| formula | case | method | remark | log10 of the forward rate constant in s⁻¹ (200 °C) | log10 of the forward rate constant in s⁻¹ (300 °C) | log10 of the forward rate constant in s⁻¹ (400 °C) | log10 of the reaction probability per collision from the gas (300 °C) |
|---|---|---|---|---|---|---|---|
| the reaction MoF5* → MoF4* + F* on Si-terminated Mo3Si(110) precovered with 8.9 Si per nm² | 1.35 nm² cell | harmonic transition-state theory on rev-vdW-DF2 | this method missed its lab check on clean surfaces' barriers; may be too fast, as any rise to the separated fragments isn't counted | 11.0 | 11.4 | 11.7 | 0.0 |